Calculated properties

Q: What does r²SCAN give for tetragonal Ag3 Ti1 Zn4 [#123]?
A: The ρλ product along the least favorable axis is 20.1 ×10⁻¹⁶ Ω m².

Task: estimate the r2SCAN+U result for trigonal Br6 Ce2 Cs1 [#162].
Answer: magnetisation μ_0M 0.084 T

Task: estimate the r²SCAN result for orthorhombic Ni2 Pt1 W1 [#62].
Answer: density of states at the Fermi level with spin-orbit coupling 0.57 per eV per atom and spin-orbit-corrected cohesive energy E_coh 5.66 eV/atom

Task: estimate the r2SCAN+rVV10 result for C6H3ClF5N [P-1].
Answer: DOS effective mass m_d* of the conduction band 0.74 m₀, N_C (300 K) 1.6e+19 cm⁻³, spacing of the two lowest CBs 0.68 eV, effective mass of a hole (m*_h) 8.3 m₀, m*_DOS,h 7.9 m₀ and VB effective density of states at 300 K 5.6e+20 cm⁻³

Task: estimate the r²SCAN result for monoclinic Co1 Ir1 Rh2 [#8].
Answer: Co 3d partial density of states at the Fermi level per eV per Co atom 1.18, Rh 4d partial density of states at the Fermi level per eV per Rh atom 0.83 and Ir 5d partial density of states at the Fermi level per eV per Ir atom 0.82

Task: estimate the r²SCAN result for K2MgBeAs2 [Ibam].
Answer: DOS effective mass m_d* of the conduction band 0.21 m₀, N_C (300 K) 2.4e+18 cm⁻³, spacing of the two lowest CBs 0.02 eV, effective mass of a hole (m*_h) 0.71 m₀, m*_DOS,h 2.2 m₀ and VB effective density of states at 300 K 8e+19 cm⁻³

Task: estimate the r²SCAN result for Hf4Mn3Co [P2/m].
Answer: N(E_F) 0.73 per eV per atom

Q: What does r2SCAN+rVV10 give for In2ZrNb2S6 [R32]?
A: The indium 5s occupation number per atom is 1.7, the occupied In 5s band centre relative to E_F is -3.60 eV, the indium 5p occupation number per atom is 1.1, the zirconium 4d occupation number per atom is 2.9, the niobium 4d occupation number per atom is 4.1 and the sulfur 3p occupation number per atom is 4.5.

Q: What does HSE give for monoclinic C18H16 [#14]?
A: The calculated smallest valence-to-conduction band separation at the same k-point is 2.34 eV and the calculated fundamental gap including spin–orbit effects is 2.32 eV.

Task: estimate the r²SCAN result for orthorhombic Cu2 Te2 Y7 [#44].
Answer: bulk modulus B_0 60 GPa

Task: estimate the HSE result for trigonal Al1 Br1 Hg1 Te1 [#156].
Answer: calculated smallest valence-to-conduction band separation at the same k-point 2.90 eV, calculated fundamental gap including spin–orbit effects 2.68 eV and calculated min. direct gap (incl. SOC) 2.88 eV

Q: What does r²SCAN give for hexagonal Ge2 Mn1 Zr6 [#189]?
A: The absorption cross section per unit volume of a small sphere in water from 400 to 700 nm is 15 μm²/μm³ and the absorption cross section per unit volume of a small sphere in water from 700 to 1350 nm is 4.8 μm²/μm³.